Calculated properties

## TiMnO3 in R3c, at 5 GPa
DFT-r2SCAN results
magnetic moment per atom: 0.00 μ_B/atom

## C5 Cr6 in No. 12
optB86b-vdW results
remark: doubtful: it includes the strain energy of another functional's geometry
formation energy: -0.07 eV atom⁻¹

## Ag1 Ga2 Mg6 in No. 189
DFT-PBEsol results
bulk modulus: 51 GPa

## Cd1 F3 Na1 in No. 161, -2% strain applied along the [11-20] axis
DD-PBE0 results
calculated minimum direct band gap: 8.331 eV
median optical transition energy E_med: 18.15 eV

## Pb2 Se6 Te1 in No. 162
DFT (LDA) results
density of states N(E) averaged over approximately E_F ± 0.2 eV: 0.584 states/eV per atom

## Ge2 Pb1 Sn1 in No. 8
DFT-r2SCAN results
density of states N(E) averaged over approximately E_F ± 0.4 eV: 0.102 states/eV per atom
energy relative to the Pmc21 ordering: 3.197 meV atom⁻¹

## BeZnTe2 in P-4m2, -1.5% biaxial strain in the (001) plane
HSE06@PBE results
calculated energy gap: 2.21 eV

## Bi5 In1 Sr2 in No. 65
DFT-r2SCAN results
maximum first-shell bond length around strontium: 3.681 Å

## Ba2 Bi1 Mg2 O1 P1 in No. 8
SevenNet-0 (machine-learned potential) results
V/N: 28.2 Å³/atom

## O4 Rb3 Tc1 in No. 121
HLE17 results
calculated minimum direct band gap: 1.187 eV

## MgHg3Se4 in Pc
SCAN results
remark: doubtful: it includes the strain energy of another functional's geometry
energy relative to the I-42m ordering: -1.697 meV atom⁻¹

## As1 Fe1 Mn2 in No. 216, (110) biaxial strain, ε = +1%
DFT-PBEsol results
V/N: 11.3 Å³/atom

## BaBi2N2 in I4/mmm
PET-MAD-S 1.6 (machine-learned potential) results
V/N: 23.1 Å³/atom

## Hf1 N5 Ti2 W2 in No. 160
DFT-r2SCAN results
density of states N(E) averaged over approximately E_F ± 0.2 eV: 0.467 states/eV per atom

## RuCo5Al4 in P4/mmm, at 5 GPa
PBEsol+SOC results
density of states N(E) averaged over approximately E_F ± 0.2 eV: 0.692 states/eV per atom
maximum atom-resolved spin moment: 0.711 μ_B
magnitude of the largest atomic orbital magnetic moment: 0.026 μ_B

## Cl1 I1 Pb1 in No. 12
rev-vdW-DF2 results
V/N: 37.1 Å³/atom